Ag3AsS4 in I-42m; DFT (LDA) (remark: doubtful: it includes the strain energy of another functional's geometry); formation energy per atom: -0.10 eV atom⁻¹
Be2CdHgSe4 in I-42m; PET-OMAD-S (machine-learned potential); formation energy per atom: -0.53 eV atom⁻¹